{"compound": "orthorhombic disilver trioxide", "space_group": "Fdd2", "system": "carriers: electrons, per-atom: 0.05", "method": "r²SCAN", "r2SCAN superconducting transition temperature at a doping of 0.05 electrons per atom [K]": 0.4, "anisotropic Tc at a doping of 0.05 electrons per atom (r2SCAN) [K]": 0.5, "λ (r2SCAN, electron doping of 0.05 e/atom)": 0.34, "α²F-weighted log-average phonon energy from r2SCAN with 0.05 excess electrons per atom [meV]": 30.2}